First-principles data

According to transition-state theory on ωB97M-V//r2SCAN+rVV10, the reaction O-Cr(C5H5)* + H2O → O-Cr(OH)* + CpH (co-reactant's ligand exchange; following O-H* + CrCp2 → O-Cr(C5H5)* + CpH; the grafted Cr is bonded to one O and one OH of the surface) on α-cristobalite SiO2(101) surface with a single-silanol density of 4.9 nm⁻² (1.63 nm² cell) (remark: r2SCAN+rVV10 missed its lab check on barriers; a lower path may exist; the products lie above the transition state) has a log10 of the rate constant in s⁻¹ from the adsorbed state at 300 °C of 2.1 and a log10 of the rate constant in s⁻¹ from the adsorbed state at 400 °C of 3.6.